Calculated properties

TaCr2 (Fd-3m), Sn substituting for Ta, 1 in 8
functional: MS-PBEl
ΔE$_{sub}$: 0.37 eV

orthorhombic Mo$_3$Rh$_5$ (#38), tantalum substituting for molybdenum (TaMo) (site 3 of 3), 1 out of 12
functional: vdW-DF2
remark: doubtful: it includes the strain energy of another functional's geometry
ΔE$_{sub}$: -0.82 eV

WMoS2Te2 (P21/m), Bi substituting for Mo, 1 in 4
functional: HSE06+D3(BJ)
ΔE$_{sub}$: 3.82 eV

tetragonal Fe$_7$Al (#139), zinc substituting for aluminum (ZnAl), 1 out of 4
functional: GGA-PBEsol
ΔE$_{sub}$: 1.07 eV

tetragonal ZnSnSb$_2$ (#122), lithium substituting for zinc (LiZn), 1 out of 8
functional: GGA-PBEsol
ΔE$_{sub}$: -0.12 eV

MnAlF5 (Cmcm), Cu substituting for Mn, 1 in 6
functional: r²SCAN
ΔE$_{sub}$: 3.51 eV

VSbO5 (C2/c), Bi substituting for Sb, 1 in 4
functional: HSE
remark: doubtful: it includes the strain energy of another functional's geometry
ΔE$_{sub}$: 2.69 eV

Rb2AuCl (R-3m), S substituting for Cl, 1 in 7
functional: DFT-LDA
ΔE$_{sub}$: 3.53 eV

monoclinic K$_2$ScBiTe$_4$ (#10), tin substituting for bismuth (SnBi), 1 out of 4
functional: DFT-LDA
remark: doubtful: it includes the strain energy of another functional's geometry
ΔE$_{sub}$: 0.31 eV

tetragonal Hf$_2$PdSi$_2$ (#127), zirconium substituting for hafnium (ZrHf), 1 out of 12
functional: GGA-PBEsol
ΔE$_{sub}$: -0.19 eV

In2SeS (P63mc), Al substituting for In (site 1 of 4), 1 in 24
functional: r2SCAN+D3(BJ)
ΔE$_{sub}$: -0.40 eV

tetragonal CuTi$_2$Sb$_3$ (#115), arsenic substituting for antimony (AsSb) (5-fold site), 1 out of 12
functional: DFT-LDA
remark: doubtful: it includes the strain energy of another functional's geometry
ΔE$_{sub}$: -0.35 eV